crystal; space group; case; functional; theoretical smallest direct gap [eV]
rhombohedral Mg2GeSiO6; R3, no. 146; -; HSE06; 6.627
CsGaS2-mC16; C2/c; +0.5% uniaxial strain along [010]; HSE06@PBE; 4.033